Calculated properties

BaSnO3 (100) [Pm-3m] covered by MgO (100) [Fm-3m] | r2SCAN+rVV10 | work of separation 2.32 J m⁻² | minimum atom–atom distance between film and substrate 2.12 Å | interfacial dipole -0.522 eV